Computed values

Sr₂RuNbO₆ in #123, -2% axial strain in the [001] direction
functional: PBEsol
a-axis lattice constant: 5.624 Å
c-axis length: 3.891 Å
ρ_calc: 6.275 g/cc
average distance from each atom to its closest neighbor: 2.119 Å
shortest Ru–neighbor distance in the first coordination shell: 1.946 Å
d_max from Ru to its first coordination shell: 2.017 Å

lithium hydroxide (LiOH) in #129
functional: PBE+D3(BJ)
a-axis lattice constant: 3.506 Å
c-axis length: 4.064 Å
ρ_calc: 1.592 g/cc
average distance from each atom to its closest neighbor: 1.295 Å
shortest H–neighbor distance in the first coordination shell: 0.970 Å
d_max from H to its first coordination shell: 0.970 Å
experiment: a = 3.55, c = 4.35 Å (tetragonal), density = 1.425 g/cm³ (solid near melting temperature)